DFT results

## WPtRu [P4/nmm]
PET-OMat-S (machine-learned potential) results
polycrystalline shear modulus in the Voigt-Reuss-Hill approximation: 104.6 GPa
polycrystalline Young's modulus (Hill): 276.2 GPa
second-order elastic constant C11: 481.9 GPa
second-order elastic constant C12: 91.14 GPa
second-order elastic constant C13: 194.0 GPa
second-order elastic constant C33: 386.3 GPa